Calculations on Ruᵢ diffusion in WSi₂ (tungsten silicide) in I4/mmm with RPBE on r²SCAN geometries (remark: not checked against measurements; may not be converged with the cell's size) yield a solution energy at the highest saddle (against bulk Ru) of 7.69 eV.